{"compound": "gaseous SiMe3(NEt2)⁺", "system": "doublet, cation of: (diethylamino)trimethylsilane", "method": "ωB97X-D3(BJ)", "E_ZPE [eV]": 6.871}
{"compound": "amorphous In-Ga-Zn oxide (In:Ga:Zn = 1:1:2)", "system": "Zn atom (bonded to 4 O at 1.93 to 2.09 Å) (the lower in coupling of 2 such), defect-free, quenched sample 6", "method": "LAK on r2SCAN geometries", "remark": "such values missed their lab check; a learned potential made the glass", "⁶⁷Zn quadrupole coupling constant (C_Q) [MHz]": 18.5}
{"compound": "second transition state in the aqueous cleavage of the Si-O bond of Si(OH)3-OSi(OH)3 (a cluster model of SiO2) by H2O2 (keeping its O-O bond)", "system": "3 further explicit waters, etchant at 1 mol/L, associative path; at this point: H transfer", "method": "ωB97M-V/SMD//B3LYP-D4", "Wiberg bond index of the Si–O bond to the leaving group": 0.42, "central Si atomic charge (IAO) [e]": 1.87, "partial charge on the leaving oxygen from intrinsic atomic orbital analysis [e]": -0.92}
{"compound": "initially bare anatase TiO2(101), after replacing 1.7 O per nm² by 2 F each", "system": "removal of one surface atom as TiF4(g), 1.16 nm² cell", "method": "HSE06//r2SCAN+rVV10", "remark": "not checked against measurements; an upper bound", "lowest-energy removal cost among the sites examined, any ligands taken off the surface [eV]": 4.82}
{"compound": "gas-phase dissociative ionization e⁻ + WPhCl5 → WPhCl4 + Cl⁺ + 2 e⁻", "method": "PBE0-D3(BJ)//ωB97X-D3(BJ)", "remark": "not checked against measurements", "minimum energy thermochemically required for the reaction at 0 K [eV]": 14.83}
{"compound": "amorphous SiO2 with 4.1 F per nm²", "system": "etch step (*O)SiF3 + HF(g) → *OH + SiF4(g) (HF breaking the last Si-O back bond; once the site has reacted with 1 HF), at the Si that starts bonded to F at 1.56, F at 1.57, F at 1.57 and O at 1.61 Å, whose 1.61 Å bond breaks, 1.45 nm² cell", "method": "HSE06-D3(BJ)//r2SCAN+rVV10", "remark": "not checked against measurements; one patch of a glass that a learned potential made; one site of one small amorphous model; the surface is metastable, as it has a lower form", "E_ads of the reactant (negative if bound) [eV]": -0.20, "E_rxn (non-interacting products minus non-interacting reactants) [eV]": -0.23, "energy of reaction from infinitely separated reactants to surface-bound products prior to desorption [eV]": -0.42, "desorption energy of the gas-phase product [eV]": 0.18}
{"compound": "Pca2₁ HfO2 with 6.25% Sn on the cation sites", "system": "one Hf30Sn2O64 quasi-random supercell as a single-domain (111) film, equibiaxial strain of -2%, Voigt axes set with 1 on the long axis and 3 on the polarization vector counted from the fluorite structure", "method": "DFT (PBEsol)", "remark": "not checked against measurements", "clamped-film piezoelectric coefficient d33,f along the film normal [pm/V]": -2.57}
{"compound": "clean Ru(0001) surface", "system": "reaction Ta(NtBu)(NMe2)3 → Ta(NtBu)(NMe2)2* + NMe2* (Ta(NtBu)(NMe2)3 = (tert-butylimido)tris(dimethylamido)tantalum) at a full inhibitor layer of aniline (bound by aniline → C6H6N* + ½ H2; 1.9 per nm²), less one molecule per cell,, surface cell area 1.57 nm², p = 10 Pa", "method": "transition-state theory on optB88-vdW//r2SCAN+rVV10", "remark": "not checked against measurements; with estimated vibrations", "Arrhenius activation energy at 250 °C, relative to the adsorbed state [eV]": 1.10, "log10(k/s⁻¹) from the adsorbed state at 250 °C": 2.5, "log10 of the reverse rate constant in s⁻¹ at 250 °C": 8.7, "log10 of the site-normalised forward rate (s⁻¹) at 250 °C, reverse step neglected": 2.5}
{"compound": "As substituting for Si at the coincidence interface of tetragonal WSi2(110) with Ta-terminated WC-type TaN(0001)", "system": "one solute atom per 0.71 nm², matched at 4:9 surface cells, rotated by 0.2°, TaN strained by 3.1% and 2.3%", "method": "RPBE", "remark": "not checked against measurements; an idealized interface, with no sites tried inside the TaN", "lowest segregation energy, referenced to a substitutional site in bulk WSi2 (negative values favour segregation) [eV]": -0.43}
{"compound": "clean TiN(100)", "system": "reaction HfCl4 → HfCl3* + Cl* at a full inhibitor layer of butylphosphonic acid (bound by BuPO3H2 → PC4H10O3* + ½ H2; 5.6 per nm²), surface cell area 1.78 nm², p = 10 Pa", "method": "transition-state theory on optB88-vdW//r2SCAN+rVV10", "remark": "not checked against measurements; from a constrained structure, not a true saddle; its electronic state is in doubt; with estimated vibrations", "log10(k/s⁻¹) from the adsorbed state at 250 °C": -64.0}
{"compound": "surface reaction HCOOH(ads) → HCOO(ads) + H(ads) on Cp-covered Rh(111) (1.9 Cp nm⁻²)", "system": "cell cross-section 1.57 nm^2", "method": "harmonic transition-state theory on rev-vdW-DF2", "remark": "this method missed its lab check on clean surfaces' barriers; an adsorbed state may be short-lived", "log10(kf/s⁻¹) at 200 °C": 12.4, "log10(kf/s⁻¹) at 300 °C": 12.5, "log10(kf/s⁻¹) at 400 °C": 12.6}
{"compound": "InGaZnO4 in a low-density amorphous state at 5.24 g/cm³", "system": "O atom (bonded to 1 In and 2 Ga; 2.86 Å from the defect) at interstitial H (charge -1; as H on metal; nearest metals Zn at 1.6 Å, Zn at 1.7 Å, Ga at 3.0 Å, In at 3.1 Å and Zn at 3.1 Å)", "method": "HSE06 on r2SCAN geometries", "remark": "such values missed their lab check; a learned potential made the glass; usually not the lowest form at this charge; includes a lasting rearrangement of the glass", "¹⁷O QCC (C_Q) [MHz]": 6.17}
{"compound": "clean IrO2(110)", "system": "surface Ir atom (bonded to 6 O; 1.2 Å below the surface's top heavy atom; one of 6 alike)", "method": "RPBE ΔSCF on r2SCAN+rVV10 geometries", "remark": "its lab check passed, but had no case like this; the thin slab distorts; its calibration, in a metal, may not carry over", "binding energy of the Ir 4f7/2 photoemission line (zero at the Fermi level, calibrated using one measured line) [eV]": 61.71}
{"compound": "gas-phase reaction BMe3 + NH3 → BMe2(NH2) + CH4", "method": "ωB97M(2)//PBE0-D3(BJ)", "remark": "not checked against measurements; the barrier from the reactants' complex may be much higher", "single-step enthalpy barrier at 298 K from separated reactants [kJ/mol]": 97.0}
{"compound": "gas-phase reaction RhI3 + NH3 → RhI2(NH2) + HI", "method": "ωB97M-V//PBE0-D3(BJ)", "remark": "not checked against measurements; the saddle lies below the separated products; the barrier from the reactants' complex may be much higher", "single-step enthalpy barrier at 298 K from separated reactants [kJ/mol]": 58.4, "Gibbs free energy of activation at 298 K and 1 bar (one step, relative to separated reactants) [kJ/mol]": 99, "Gibbs free energy of activation at 500 K and 1 bar (one step, relative to separated reactants) [kJ/mol]": 127, "Gibbs free energy of activation at 700 K and 1 bar (one step, relative to separated reactants) [kJ/mol]": 154}
{"compound": "H:Si0.5Ge0.5(100)-(2×1) with both atoms of every dimer singly H-terminated", "system": "surface Ge atom (bonded to H and 2 Ge, and to Hf of the adsorbate; 0.2 Å above the adsorbate-free surface's top heavy atom) beside reacted Hf(OMe)4 (inserted into a surface Ge-Si bond), adsorption density 0.82 nm⁻²", "method": "r2SCAN on r2SCAN+rVV10 geometries", "remark": "one random arrangement of the alloy; other products may be lower", "ground-state Bader charge of Ge [e]": -0.03, "Bader charge of Ge with the core hole (hole charge included) [e]": -0.17}